Relaxed structures from a DFT study of Al on Si's site near the interface of SiO2 on the polar faces of Al0.25Ga0.75N

They can include metastable forms and reference structures, such as a clean host or a free molecule. Learned potentials proposed many of the starting structures, and made any amorphous part.

A periodic cell (Al20Ga59H6N75O73Si33), relaxed in r2SCAN:
266
Lattice="11.4786 0 0 -0.4415 11.4701 0 0.8757 -0.6175 24.9292" pbc="T T T"
N 2.315 8.829 0.449
N 8.51 7.167 0.474
N 4.642 11.056 0.587
N 9.421 4.148 0.684
N 6.253 4.884 0.75
N 3.308 5.705 0.73
N 0.177 6.438 0.714
N 5.433 7.923 0.69
N 10.772 9.558 0.846
N 7.804 10.321 0.84
N 1.9 0.407 0.864
N 10.392 1.123 0.93
N 7.242 1.896 0.87
N 1.05 3.385 0.856
N 4.147 2.685 0.953
Ga 10.309 7.706 1.238
Ga 4.11 9.294 1.227
Ga 3.762 0.838 1.325
Ga 8.046 5.399 1.255
Ga 1.937 7.024 1.282
Ga 7.236 8.507 1.305
Al 1.07 10.057 1.291
Ga 6.809 0.077 1.359
Ga 9.032 2.385 1.412
Ga 2.802 3.964 1.443
Ga 11.171 4.691 1.351
Al 5.033 6.164 1.387
Al 9.504 10.847 1.446
Al 0.613 1.646 1.467
Ga 5.924 3.16 1.507
N 8.052 5.443 3.243
N 10.294 7.716 3.217
N 4.124 9.223 3.225
N 1.121 9.978 3.205
N 6.791 0.083 3.306
N 3.743 0.849 3.294
N 0.647 1.638 3.329
N 11.19 4.685 3.293
N 5.022 6.214 3.286
N 1.992 7.01 3.264
N 7.177 8.479 3.255
N 9.465 10.79 3.317
N 8.994 2.4 3.354
N 5.924 3.2 3.417
N 2.826 3.993 3.374
Ga 1.967 0.32 3.895
Ga 10.344 1.119 3.942
Ga 9.412 4.207 3.934
Al 6.335 4.971 3.929
Al 3.278 5.746 3.927
Ga 0.186 6.477 3.889
Ga 8.533 7.217 3.897
Al 5.441 7.984 3.875
Al 2.401 8.757 3.895
Ga 10.804 9.496 3.878
Ga 7.68 10.268 3.921
Ga 4.59 11.015 3.933
Ga 7.228 1.87 3.975
Ga 4.138 2.647 3.964
Ga 1.048 3.429 3.964
N 1.955 0.329 5.838
N 6.34 4.969 5.824
N 3.247 5.759 5.829
N 8.542 7.24 5.848
N 5.43 8.025 5.787
N 2.427 8.738 5.817
N 10.8 9.508 5.827
N 10.34 1.111 5.875
N 7.209 1.838 5.908
N 4.128 2.644 5.903
N 1.013 3.44 5.894
N 9.466 4.214 5.881
N 0.216 6.448 5.862
N 7.641 10.307 5.874
N 4.614 11.004 5.897
Al 6.782 0.085 6.488
Ga 3.712 0.833 6.505
Ga 0.641 1.615 6.49
Ga 8.999 2.397 6.463
Ga 5.913 3.183 6.502
Ga 2.797 3.963 6.478
Al 11.207 4.698 6.476
Ga 8.096 5.457 6.523
Ga 5.026 6.245 6.521
Al 1.952 6.996 6.457
Ga 10.326 7.731 6.464
Ga 7.194 8.502 6.497
Al 4.155 9.25 6.478
Ga 1.088 10.019 6.489
Ga 9.45 10.776 6.455
N 6.78 0.108 8.38
N 0.676 1.568 8.433
N 8.994 2.387 8.382
N 2.826 3.927 8.412
N 11.212 4.674 8.364
N 1.96 6.994 8.362
N 10.3 7.747 8.403
N 4.2 9.229 8.39
N 9.454 10.767 8.391
N 3.678 0.875 8.46
N 5.878 3.22 8.457
N 8.048 5.43 8.473
N 5.073 6.242 8.512
N 7.157 8.477 8.456
N 1.1 10.074 8.454
Ga 10.332 1.11 8.967
Ga 7.226 1.903 9.032
Al 4.124 2.671 8.951
Ga 9.44 4.165 9.031
Ga 0.164 6.475 8.985
Ga 7.665 10.277 8.997
Ga 4.585 11.037 9.048
Al 1.964 0.344 9.1
Ga 1.053 3.383 9.06
Al 6.33 4.948 9.143
Ga 3.277 5.701 9.071
Ga 8.535 7.228 9.092
Ga 2.427 8.776 9.053
Ga 10.799 9.513 9.055
Al 5.448 8.004 9.164
N 4.085 2.71 10.787
N 10.315 1.128 10.876
N 9.459 4.095 10.944
N 0.203 6.512 10.91
N 7.691 10.288 10.93
N 7.271 1.914 10.988
N 1.008 3.298 11.008
N 8.547 7.213 11.022
N 2.454 8.74 11.021
N 10.799 9.539 11.013
N 4.58 11.036 11.015
N 1.974 0.352 11.057
N 6.319 4.923 11.113
N 3.208 5.731 11.052
N 5.409 8.061 11.129
Al 1.914 7.003 11.338
Ga 9.457 10.816 11.392
Ga 3.792 0.964 11.49
Ga 11.229 4.683 11.523
Ga 6.809 0.123 11.554
Al 0.556 1.527 11.609
Al 9.031 2.362 11.577
Ga 5.822 3.073 11.557
Ga 2.764 3.89 11.666
Ga 8.174 5.395 11.656
Ga 10.325 7.737 11.743
Ga 7.254 8.507 11.669
Ga 1.082 10.001 11.726
Ga 4.983 6.227 11.806
Al 4.113 9.354 11.801
O 5.06 1.95 13.024
O 11.645 0.948 13.215
H 2.834 3.762 13.185
O 6.926 -0.122 13.337
O 9.231 2.05 13.271
O 11.412 5.104 13.276
H 10.357 7.81 13.259
O 8.698 5.22 13.377
O 1.151 9.375 13.449
O 7.515 8.851 13.46
O 3.742 9.714 13.535
O 4.9 6.116 13.644
O 9.04 10.986 13.944
Si 10.234 1.028 14.008
Si 7.502 10.337 14.037
Si 10.095 5.217 14.178
Si 2.452 9.075 14.347
O 2.847 7.498 14.492
Si 5.155 2.32 14.594
O 6.304 3.474 14.699
Si 3.947 6.369 14.917
O 3.688 2.619 15.189
O 10.134 3.986 15.217
O 10.111 6.529 15.165
O 2.966 5.117 15.255
O 5.646 1.044 15.522
O 10.553 1.44 15.542
O 6.789 10.292 15.571
O 1.105 3.16 15.736
O 7.674 5.704 15.802
Si 2.638 3.665 15.856
O 2.123 9.524 15.9
Si 5.948 -0.396 16.021
Si 11.004 2.929 16.033
Si 7.036 4.198 15.97
Si 8.922 6.721 16.215
O 4.832 6.712 16.297
O 8.698 8.341 16.404
O 11.047 9.657 16.573
O 8.025 3.116 16.656
O 5.808 4.396 17.012
Si 1.079 9.372 17.138
Si 9.576 9.441 17.226
O 4.598 10.534 17.192
O 2.92 3.714 17.427
O 8.725 10.824 17.449
O 10.501 3.077 17.587
Si 5.449 5.87 17.582
O 9.354 6.225 17.696
O 1.099 7.904 17.887
Si 8.924 3.03 18.013
O 1.481 10.503 18.259
O 6.795 6.372 18.405
O 6.862 -0.274 18.733
O 4.295 5.66 18.685
O 9.889 8.966 18.747
Si 8.445 0.033 18.757
O 8.643 1.623 18.75
Si 3.078 4.589 18.755
Si 4.831 10.945 18.806
Si 8.295 5.844 18.861
O 8.418 4.222 19.005
O 1.758 5.496 19.004
O 4.525 0.883 19.079
Si 1.332 7.04 19.262
O 4.385 9.69 19.722
Si 1.675 -0.39 19.766
O 3.413 3.426 19.822
O 2.13 1.153 19.951
O 2.549 7.776 20.036
Si 3.605 1.843 20.065
Si 9.908 9.876 20.097
O 8.597 10.821 20.098
O 8.794 6.546 20.224
O 11.484 6.917 20.207
O 11.161 10.892 20.152
Si 3.225 9.072 20.716
O 2.117 10.244 20.831
Si 10.092 7.152 20.994
O 9.93 8.753 21.239
O 4.383 1.861 21.47
O 5.829 -0.278 22.058
O 3.655 8.642 22.223
O 10.05 6.469 22.49
Si 5.283 1.135 22.579
O 5.358 4.161 23.243
O 1.574 7.305 23.24
O 6.149 8.627 23.162
O 11.471 4.313 23.273
O 6.476 1.919 23.352
O 10.244 1.917 23.369
O 8.791 4.089 23.38
O 2.766 4.683 23.351
O 7.4 6.246 23.395
O 1.578 0.867 23.489
O 4.686 6.593 23.541
Ga 6.041 10.367 23.528
O 8.228 -0.57 23.552
O 8.745 8.327 23.567
Si 2.724 8.367 23.554
O 10.362 10.343 23.602
O 4.161 0.633 23.714
Ga 7.032 3.702 23.734
Ga 1.212 5.568 23.692
Si 8.958 6.739 23.662
O 2.038 9.854 23.666
Si 10.227 3.46 23.796
Si 6.154 7.227 23.845
Ga 11.31 0.585 23.883
Si 4.216 5.058 23.86
Si 2.746 -0.065 24.033
Si 8.89 9.854 23.997
H 8.08 1.25 24.773
H 1.96 2.759 24.76
H 11.594 9.034 24.754
H 5.104 2.109 24.868

A periodic cell (Al41Ga118H12N150O146Si65, charge -1), relaxed in HSE06:
532
Lattice="11.0371 11.4701 0 -11.9201 11.4701 0 0.8757 -0.6175 24.9292" pbc="T T T"
N -2.98 7.175 0.492
N -9.173 8.832 0.453
N 2.304 8.833 0.465
N -3.419 18.641 0.482
N -6.85 11.06 0.599
N 4.629 11.058 0.601
N -2.07 4.154 0.694
N 3.296 5.712 0.737
N 0.165 6.441 0.724
N -6.054 7.929 0.697
N 5.426 7.928 0.703
N -2.513 15.622 0.693
N 2.857 17.179 0.729
N -0.274 17.909 0.718
N -5.679 16.359 0.755
N 5.802 16.357 0.752
N -1.101 1.131 0.938
N 1.039 3.391 0.864
N -0.717 9.562 0.857
N -3.689 10.32 0.858
N 7.791 10.316 0.856
N -10.033 11.881 0.878
N 1.452 11.883 0.876
N -1.543 12.599 0.94
N -4.692 13.372 0.879
N 6.788 13.37 0.878
N 0.597 14.858 0.861
N -1.159 21.031 0.85
N -7.783 14.162 0.963
N 3.697 14.156 0.958
Ga -1.179 7.711 1.246
Ga -7.381 9.297 1.224
Ga 4.098 9.296 1.232
Ga -1.622 19.178 1.235
Ga -3.446 5.405 1.257
Ga 1.924 7.03 1.286
Ga -4.254 8.509 1.312
Ga 7.226 8.505 1.311
Al -10.419 10.061 1.286
Al 1.059 10.064 1.294
Ga -8.169 12.316 1.324
Ga 3.311 12.311 1.332
Ga -0.761 16.163 1.349
Ga -3.888 16.874 1.253
Ga 1.485 18.498 1.276
Ga -2.462 2.391 1.415
Ga 2.792 3.97 1.443
Ga -0.32 4.696 1.355
Al 5.021 6.169 1.389
Al -1.985 10.852 1.45
Al 9.493 10.852 1.443
Ga 6.357 11.55 1.361
Ga -5.122 11.552 1.361
Ga -2.903 13.859 1.415
Ga 2.352 15.435 1.435
Al 4.582 17.638 1.382
Al 0.598 1.653 1.467
Al 0.158 13.118 1.467
Ga -6.008 14.638 1.511
Ga 5.47 14.635 1.507
N -3.438 5.45 3.243
N -1.198 7.722 3.222
N -7.367 9.228 3.222
N 4.112 9.228 3.228
N 1.109 9.983 3.208
N -3.881 16.92 3.241
N -1.64 19.19 3.212
N 0.669 21.453 3.201
N 0.634 1.648 3.327
N -0.302 4.695 3.296
N 5.01 6.22 3.287
N 1.978 7.017 3.265
N -4.314 8.484 3.258
N 7.165 8.483 3.258
N -2.027 10.793 3.319
N 9.452 10.796 3.312
N -5.141 11.559 3.307
N 6.338 11.559 3.308
N -8.187 12.328 3.292
N 3.29 12.322 3.298
N 0.192 13.11 3.328
N -0.745 16.158 3.29
N 4.57 17.688 3.279
N 1.537 18.483 3.258
N 2.813 4.003 3.373
N -2.94 13.874 3.355
N 8.539 13.879 3.355
N -6.006 14.677 3.42
N 5.472 14.674 3.416
N 2.372 15.465 3.366
Ga -2.079 4.213 3.932
Al 3.266 5.756 3.924
Ga 0.174 6.486 3.89
Ga -2.959 7.223 3.899
Al -6.05 7.988 3.865
Al 5.428 7.99 3.874
Al 2.39 8.762 3.896
Ga -0.687 9.501 3.877
Ga -3.813 10.274 3.918
Ga 7.667 10.274 3.916
Ga -6.9 11.022 3.922
Ga 4.58 11.019 3.931
Ga -9.964 11.8 3.878
Ga 1.514 11.793 3.892
Ga -1.589 12.593 3.936
Ga 9.89 12.596 3.931
Ga -2.525 15.68 3.928
Al -5.596 16.449 3.926
Al 5.884 16.445 3.922
Al 2.826 17.217 3.91
Ga -0.271 17.95 3.874
Ga -3.401 18.692 3.894
Al 1.949 20.229 3.884
Ga -1.13 20.971 3.86
Ga 1.036 3.442 3.958
Ga -4.705 13.344 3.973
Ga 6.775 13.344 3.972
Ga -7.794 14.13 3.956
Ga 3.686 14.121 3.956
Ga 0.594 14.902 3.952
N 3.236 5.77 5.823
N -2.949 7.248 5.846
N -6.059 8.028 5.773
N 5.421 8.031 5.782
N 2.414 8.747 5.815
N -0.692 9.513 5.822
N -9.975 11.816 5.82
N 1.501 11.802 5.833
N -5.591 16.449 5.818
N 5.889 16.443 5.813
N 2.797 17.225 5.809
N -0.248 17.919 5.844
N -3.388 18.717 5.842
N 1.969 20.211 5.806
N -1.135 20.985 5.803
N 1.002 3.453 5.885
N -2.025 4.221 5.875
N 0.201 6.461 5.859
N -3.852 10.311 5.87
N 7.633 10.313 5.867
N -6.877 11.012 5.882
N 4.605 11.009 5.89
N -1.594 12.583 5.866
N 9.887 12.588 5.862
N -4.725 13.312 5.904
N 6.759 13.314 5.902
N -7.802 14.128 5.891
N 3.677 14.114 5.891
N 0.558 14.908 5.879
N -2.474 15.684 5.87
Al -7.33 9.257 6.446
Ga -2.042 10.781 6.448
Ga 9.442 10.786 6.441
Al -0.731 16.163 6.45
Al 1.493 18.453 6.415
Ga -1.606 19.216 6.45
Ga 0.622 21.507 6.449
Ga 0.626 1.63 6.472
Ga 2.788 3.975 6.466
Al -0.284 4.712 6.465
Ga -3.394 5.465 6.514
Ga 5.015 6.255 6.513
Al 1.939 7.004 6.451
Ga -1.167 7.742 6.469
Ga -4.299 8.509 6.492
Ga 7.183 8.511 6.491
Al 4.146 9.256 6.469
Ga 1.07 10.024 6.488
Al -5.151 11.559 6.482
Al 6.332 11.56 6.481
Ga -8.216 12.318 6.479
Ga 3.258 12.304 6.495
Ga 0.184 13.083 6.485
Ga -2.932 13.866 6.458
Ga 8.55 13.873 6.457
Ga -6.018 14.663 6.49
Ga 5.46 14.657 6.49
Ga 2.343 15.426 6.454
Ga -3.836 16.935 6.513
Ga 4.576 17.718 6.496
N -0.28 4.693 8.347
N -0.732 16.133 8.33
N 1.497 18.433 8.314
N 0.662 1.591 8.41
N 2.82 3.944 8.396
N 1.946 7.004 8.353
N -1.201 7.762 8.406
N -4.346 8.484 8.449
N 7.154 8.486 8.446
N -7.295 9.237 8.356
N 4.192 9.236 8.376
N -10.4 10.103 8.41
N 1.077 10.078 8.448
N -2.043 10.768 8.376
N 9.456 10.775 8.372
N -5.161 11.582 8.373
N 6.333 11.585 8.367
N 3.226 12.344 8.444
N -8.242 12.367 8.428
N 0.215 13.034 8.426
N -2.94 13.853 8.373
N 8.549 13.864 8.373
N -6.048 14.705 8.44
N 5.426 14.695 8.439
N 2.371 15.387 8.383
N -1.624 19.244 8.39
N -3.443 5.44 8.458
N -6.413 6.247 8.484
N 5.065 6.254 8.499
N -3.88 16.913 8.461
Al 3.673 14.137 8.934
Al -7.8 14.162 8.936
Ga -0.314 17.929 8.925
Ga 1.946 20.234 8.902
Ga 1.043 3.408 9.031
Ga -2.05 4.178 9.012
Ga 0.147 6.491 8.976
Ga 2.416 8.788 9.034
Ga -3.822 10.284 8.992
Ga 7.672 10.292 8.986
Ga -6.917 11.049 9.02
Ga 4.579 11.042 9.035
Al -9.956 11.85 9.042
Ga -1.608 12.567 8.974
Ga 9.882 12.58 8.966
Ga -4.712 13.382 9.018
Ga 6.777 13.381 9.018
Ga 0.594 14.851 9.033
Ga -2.5 15.633 9.01
Ga 2.842 17.151 9.017
Ga 3.269 5.718 9.059
Ga -2.968 7.236 9.093
Al -6.054 8.008 9.14
Ga -0.707 9.531 9.078
Al 1.514 11.814 9.093
Al -5.6 16.431 9.135
Al 5.882 16.42 9.131
Ga -3.387 18.71 9.08
Ga -1.13 21.013 9.065
Al 5.444 8.016 9.152
N -7.831 14.209 10.768
N 3.634 14.183 10.764
N -0.271 17.949 10.845
N 1.921 20.159 10.834
N -2.029 4.122 10.919
N 0.185 6.53 10.899
N -3.808 10.294 10.908
N 7.719 10.303 10.893
N -1.628 12.583 10.876
N 9.878 12.598 10.865
N -2.485 15.569 10.918
N 1.004 3.332 10.969
N 3.198 5.756 11.034
N -2.977 7.23 11.019
N 2.445 8.752 10.988
N -0.712 9.56 11.03
N -6.956 11.028 11.004
N 4.576 11.045 10.995
N 1.534 11.821 11.043
N -9.922 11.868 10.989
N -4.674 13.385 10.966
N 6.83 13.395 10.964
N 0.548 14.773 10.973
N 2.767 17.191 10.993
N -3.343 18.7 11.01
N -6.145 8.078 11.129
N 5.415 8.073 11.113
N -5.608 16.408 11.099
N 5.869 16.399 11.089
Al 1.445 18.422 11.15
N -1.077 21.053 11.055
Al 1.898 7.024 11.309
Al 0.564 1.566 11.539
Ga -0.264 4.701 11.514
Ga -2.064 10.822 11.515
Ga 9.45 10.838 11.525
Ga -5.136 11.583 11.516
Ga 6.375 11.593 11.519
Ga 3.353 12.443 11.482
Ga -8.116 12.485 11.502
Al -2.905 13.836 11.544
Al 8.596 13.853 11.53
Ga -0.719 16.138 11.509
Ga 2.756 3.917 11.642
Ga 7.267 8.533 11.63
Al -7.538 9.337 11.631
Ga -10.294 10.057 11.557
Al 0.107 13 11.563
Ga 5.374 14.548 11.557
Ga -6.103 14.557 11.565
Ga 2.308 15.355 11.628
Ga -3.755 16.879 11.635
Ga -3.318 5.407 11.658
Ga -1.182 7.751 11.739
Ga -4.269 8.538 11.667
Ga 1.07 9.997 11.722
Ga -1.565 19.208 11.717
Ga 4.976 6.247 11.799
Al 4.101 9.362 11.782
Ga 4.527 17.683 11.785
O -6.886 13.427 13.016
O 4.638 13.491 13.004
O -8.833 9.745 13.086
O 0.265 1.019 13.169
H 2.819 3.764 13.162
O -0.241 12.472 13.185
O -2.657 13.6 13.239
O 8.864 13.606 13.222
H 2.347 15.294 13.152
O -0.563 16.619 13.246
H -1.328 19.319 13.233
O -0.089 5.102 13.266
H -1.166 7.787 13.262
O 6.506 11.304 13.28
O -5.001 11.397 13.286
O -2.783 5.229 13.374
O -3.981 8.917 13.436
O 7.658 8.867 13.382
O 1.145 9.293 13.417
O -3.252 16.726 13.356
O 3.702 9.689 13.498
O 4.887 6.136 13.628
O 9.141 11.039 13.61
O 4.5 17.525 13.615
O -2.421 11.045 13.732
Si -1.66 12.561 13.948
Si 9.866 12.562 13.908
Si 7.581 10.35 13.98
Si -3.997 10.405 14.029
Si -1.394 5.206 14.185
Si -1.868 16.714 14.168
Si 2.439 9.054 14.352
O 2.878 7.504 14.571
Si -6.751 13.715 14.627
Si 4.724 13.799 14.61
O 2.82 19.192 14.616
Si -8.502 9.296 14.662
O -5.615 14.9 14.723
O 5.888 14.961 14.746
Si 3.964 6.349 14.931
O -7.129 10.09 14.882
Si 3.659 17.84 14.95
O 3.237 14.246 15.081
O -1.326 3.97 15.222
O 2.976 5.095 15.228
O -1.371 6.507 15.182
O -8.237 14.07 15.163
O -1.802 15.484 15.204
O 2.491 16.739 15.228
O -1.87 18.026 15.154
O -0.902 1.412 15.466
O 7.122 10.385 15.511
O 5.117 12.549 15.495
O -1.342 12.944 15.486
O -4.587 10.448 15.551
O -6.273 12.493 15.555
O 1.119 3.134 15.717
O 0.662 14.73 15.697
Si 2.652 3.645 15.838
O -9.61 9.548 15.812
Si -6.124 10.916 15.837
Si 2.197 15.247 15.793
O -4.247 17.099 15.832
O -3.743 5.611 15.889
O 2.052 9.533 15.881
Si -0.455 2.893 16.011
Al 5.628 11.041 15.989
Si -0.905 14.435 16.003
Si -4.879 15.588 16.005
Si 6.645 15.574 16.043
O -6.477 6.581 16.324
O 4.874 6.632 16.302
Si -2.525 6.665 16.277
Si -3.029 18.138 16.255
O -2.785 8.272 16.491
O 8.617 8.259 16.525
O -0.476 9.635 16.644
O -1.008 21.092 16.625
O -3.866 14.535 16.695
O 7.646 14.486 16.705
O -6.09 15.795 17.061
O 5.467 15.757 17.144
Si 1.058 9.376 17.157
Si 0.511 20.836 17.152
Si -1.937 9.392 17.318
Si 9.463 9.389 17.329
O 4.748 10.415 17.297
O -6.643 10.562 17.32
O 2.922 3.719 17.409
O 2.511 15.276 17.356
O -0.923 2.989 17.573
Si 5.482 5.809 17.6
O -2.805 10.746 17.581
O 8.65 10.766 17.617
O -1.384 14.546 17.561
O -2.043 6.176 17.745
Si 5.112 17.246 17.655
O -2.539 17.609 17.705
O 1.114 7.917 17.927
O 0.628 19.374 17.895
Si -2.946 14.456 18.035
Si -2.485 2.952 18.055
O -10.078 10.504 18.237
O 1.472 10.512 18.26
O 6.829 6.3 18.43
O -4.598 6.297 18.483
Si 3.087 4.574 18.745
O 4.319 5.626 18.696
Si 2.673 16.057 18.733
O 3.914 17.105 18.721
O -1.585 8.913 18.829
Si 4.862 10.886 18.828
O -3.155 13.061 18.799
O -2.059 20.387 18.832
Si -3.093 5.778 18.909
Si -6.56 10.975 18.879
Si -3.448 11.487 18.895
Si 7.987 11.485 18.928
O 8.304 13.057 18.864
Si -3.59 17.25 18.882
O -2.954 4.163 19.039
O 1.779 5.494 18.992
O 6.416 11.274 19.018
O -3.452 15.636 19.045
O 1.362 16.975 18.996
O -5.011 11.276 19.113
O -7.399 12.348 19.121
O 4.038 12.273 19.099
Si 1.365 7.033 19.283
Si 0.907 18.504 19.264
O 3.393 3.408 19.814
O 4.439 9.649 19.808
O -7.074 9.706 19.771
Si -10.26 11.073 19.756
Si 1.264 11.062 19.776
O 2.969 14.849 19.753
O 2.116 1.141 19.95
O 1.679 12.609 19.995
Si 3.169 13.274 20.048
O 2.121 19.252 20.019
O 2.581 7.743 20.071
Si -8.326 13.3 20.07
Si -1.522 9.841 20.161
Si 9.92 9.846 20.166
O -2.793 10.817 20.217
O -0.268 10.843 20.196
O 8.619 10.786 20.247
O 11.16 10.873 20.179
O -3.088 17.976 20.235
O -0.404 18.345 20.228
O -2.611 6.481 20.277
O 0.06 6.883 20.257
Si 3.257 9.048 20.738
Si -8.244 9.078 20.707
O -9.375 10.227 20.807
O 2.146 10.216 20.83
Si -1.331 7.122 21.036
Si -1.798 18.588 21.007
O -1.488 8.714 21.3
O -1.925 20.181 21.294
O -7.583 13.34 21.5
O 3.946 13.35 21.461
O -6.121 11.211 22.101
O 5.372 11.208 22.101
O -7.852 8.64 22.227
O 3.643 8.631 22.266
O -1.404 6.465 22.548
O -1.872 17.919 22.513
Si -6.67 12.624 22.597
Si 4.821 12.624 22.582
O 5.353 4.189 23.245
O -5.341 8.635 23.179
O 6.154 8.632 23.186
O 4.92 15.669 23.236
O -0.004 4.298 23.296
O 1.551 7.317 23.281
O -0.452 15.774 23.295
O 1.116 18.782 23.266
O -1.252 1.924 23.388
O -2.694 4.097 23.398
O 2.762 4.704 23.363
O -4.08 6.256 23.409
O 7.396 6.253 23.411
O -5.48 13.41 23.371
O -1.692 13.392 23.388
O 6.003 13.412 23.37
O -3.14 15.562 23.399
O 2.324 16.171 23.354
O 1.56 0.869 23.519
Ga -5.449 10.374 23.539
Ga 6.03 10.371 23.543
O 1.117 12.343 23.525
O 4.685 6.606 23.566
O -2.752 8.331 23.587
O 8.742 8.328 23.58
Si 2.704 8.374 23.577
O -1.134 10.343 23.64
O 10.345 10.346 23.638
O -3.706 10.904 23.59
O 7.774 10.902 23.592
O 4.238 18.081 23.558
Si 2.267 19.843 23.557
Ga 1.201 5.573 23.7
Si -2.524 6.746 23.682
O -9.447 9.861 23.686
O 2.025 9.863 23.694
O -7.781 12.123 23.744
O 3.693 12.132 23.719
Ga -4.902 15.184 23.735
Ga 6.582 15.183 23.731
Ga 0.764 17.039 23.694
Si -2.967 18.211 23.67
Si -1.261 3.465 23.808
Si -1.705 14.934 23.807
Ga -0.187 0.59 23.889
Si 4.211 5.074 23.867
Si -5.327 7.234 23.853
Si 6.153 7.232 23.86
Ga -0.628 12.057 23.889
Si 3.772 16.545 23.859
Si -2.604 9.854 24.02
Si 8.876 9.851 24.018
Si 2.293 11.415 24.047
Si -9.189 11.412 24.051
H 1.945 2.759 24.77
H 0.105 9.043 24.768
H -3.854 12.724 24.785
H 7.627 12.72 24.784
H 1.502 14.218 24.767
H -0.338 20.514 24.761
H -6.818 13.582 24.88
H 4.662 13.568 24.874
